orthorhombic ordered ZnTe0.25S0.75 (Pmn21) / Boltzmann equation in r2SCAN+rVV10 / fractional contribution of intermode tunnelling to κ_ph at T = 300 K from the phonon Boltzmann equation in r2SCAN: 0.89 % / κ_L,max/κ_L,min at 300 K (r2SCAN, BTE): 1.20 / lattice thermal conductivity along the least conductive direction at 300 K (BTE, r2SCAN): 14.62 W/mK / mean fractional phonon linewidth at T = 300 K from r²SCAN Boltzmann transport calculations: 1.55 % / average lattice thermal conductivity at 300 K from the Boltzmann transport equation with r2SCAN: 16.20 W/mK
monoclinic CdCu2SiSeS3 (Cm) / Boltzmann equation in r2SCAN / fractional contribution of intermode tunnelling to κ_ph at T = 300 K from the phonon Boltzmann equation in r2SCAN: 2.72 % / κ_L,max/κ_L,min at 300 K (r2SCAN, BTE): 1.52 / lattice thermal conductivity along the least conductive direction at 300 K (BTE, r2SCAN): 2.92 W/mK / mean fractional phonon linewidth at T = 300 K from r²SCAN Boltzmann transport calculations: 3.27 % / average lattice thermal conductivity at 300 K from the Boltzmann transport equation with r2SCAN: 3.88 W/mK